| crystal | space group | case | method | result |
|---|---|---|---|---|
| InMn | P6/mmm, no. 191 | - | GGA-PBEsol | DOS within ~0.2 eV of E_F 1.046 states/eV per atom; spin polarisation near the Fermi level -51.25 %; largest atomic spin magnetic moment 2.851 μ_B |
| Nb4InSiC2 | P-6m2 | on the lattice of Nb4InGaC2 | r²SCAN | DOS within ~0.2 eV of E_F 0.447 states/eV per atom |
| Rh₂YGeAs | I4mm, no. 107 | - | LDA | DOS within ~0.2 eV of E_F 0.588 states/eV per atom |
| Nb2Pd | Fmmm | +1% biaxial strain in the (100) plane, other dimensions held | HSE | DOS within ~0.2 eV of E_F 0.563 states/eV per atom; ⟨v_F⟩ 6.153 10⁵ m/s; strain-induced change in total energy 4.219 meV/atom; mean in-plane stress σ_∥ (positive = tensile) 3.943 GPa |
| CSi₄ | Imma, no. 74 | - | GGA-PBEsol | DOS within ~0.2 eV of E_F 0.145 states/eV per atom |
| NiLaSr₂ | P4mm, no. 99 | in the unit cell of Ca₂LaNi | HISS | DOS within ~0.2 eV of E_F 0.761 states/eV per atom; ⟨v_F⟩ 3.037 10⁵ m/s |
| AgInSb | P4/nmm | - | r²SCAN | DOS within ~0.2 eV of E_F 0.415 states/eV per atom; direction-averaged ω_p 6.876 eV; ρ × λ (directional average) 12.37 10⁻¹⁶ Ω m²; product of resistivity and electron mean free path in the ab plane 11.60 10⁻¹⁶ Ω m²; ρλ figure of merit for c-axis transport 14.28 10⁻¹⁶ Ω m² |
| ZnIr₂Mg₃Si₂ | P3m1, no. 156 | - | WC | DOS within ~0.2 eV of E_F 0.205 states/eV per atom |
| Nb₇Ta₂ | C2/m, no. 12 | - | HSE12s | DOS within ~0.2 eV of E_F 1.218 states/eV per atom |
| CdPd₇ | Fm3̄m, no. 225 | - | GGA-PBEsol | DOS within ~0.2 eV of E_F 1.447 states/eV per atom |
| FePdOTe | P4/nmm, no. 129 | under uniaxial strain of -0.5% in the [110] direction | GGA-PBEsol | DOS within ~0.2 eV of E_F 0.796 states/eV per atom; spin polarisation near the Fermi level -38.09 %; largest atomic spin magnetic moment 2.714 μ_B; strain-induced change in total energy 0.244 meV/atom; uniaxial tensile stress (negative in compression) -1.127 GPa |
| Co₄WTa | Cmmm, no. 65 | - | vdW-DF2 | DOS within ~0.2 eV of E_F 1.504 states/eV per atom; spin polarisation near the Fermi level -62.17 %; largest atomic spin magnetic moment 0.721 μ_B |
| SiSn | Pmna, no. 53 | - | LDA | DOS within ~0.2 eV of E_F 0.074 states/eV per atom |
| AgRhCa₂N | P4/mmm, no. 123 | - | GGA-PBEsol | DOS within ~0.2 eV of E_F 0.415 states/eV per atom; Hill shear modulus 44.27 GPa; Young's modulus (Voigt–Reuss–Hill average) 112.8 GPa; single-crystal elastic constant C11 129.4 GPa; single-crystal elastic constant C12 22.03 GPa; single-crystal elastic constant C13 48.99 GPa |
| Ti₄SiSn | C2/m, no. 12 | in the unit cell of Ti₄AlSn | HSE12s | DOS within ~0.2 eV of E_F 0.638 states/eV per atom |
| PbHgAg₂Te₄ | I4̄2m, no. 121 | - | optB88-vdW | DOS within ~0.2 eV of E_F 0.293 states/eV per atom |
| Rh₂Ru | I4/mmm, no. 139 | - | LDA+SOC | DOS within ~0.2 eV of E_F 1.014 states/eV per atom; ⟨v_F⟩ 5.126 10⁵ m/s |
| Ni₅Ta | P6̄2m, no. 189 | - | LAK | DOS within ~0.2 eV of E_F 0.761 states/eV per atom |
| Zr₃S₃Se₂Te | P3m1, no. 156 | - | r²SCAN+D3(BJ) | DOS within ~0.2 eV of E_F 0.192 states/eV per atom |
| InPtPdTi | F4̄3m, no. 216 | - | r²SCAN+D3(BJ)-ATM+SOC | DOS within ~0.2 eV of E_F 0.741 states/eV per atom; ⟨v_F⟩ 3.253 10⁵ m/s |
| RuV | P4/nmm, no. 129 | - | LDA | DOS within ~0.2 eV of E_F 0.848 states/eV per atom; ⟨v_F⟩ 3.670 10⁵ m/s |
| Ni₂RhTa | I4̄m2, no. 119 | - | GGA-PBEsol | DOS within ~0.2 eV of E_F 0.786 states/eV per atom; ⟨v_F⟩ 2.727 10⁵ m/s; Hill shear modulus 101.8 GPa; Young's modulus (Voigt–Reuss–Hill average) 269.7 GPa; single-crystal elastic constant C11 329.0 GPa; single-crystal elastic constant C12 221.6 GPa |
| In₄BSb₅ | Imm2, no. 44 | (001) biaxial strain, ε = +1% | rMS-RPBEl | DOS within ~0.2 eV of E_F 0.046 states/eV per atom |
| CuNiIr | P3m1, no. 156 | - | LDA | DOS within ~0.2 eV of E_F 1.370 states/eV per atom; ⟨v_F⟩ 2.462 10⁵ m/s; spin polarisation near the Fermi level -6.99 %; largest atomic spin magnetic moment 0.198 μ_B |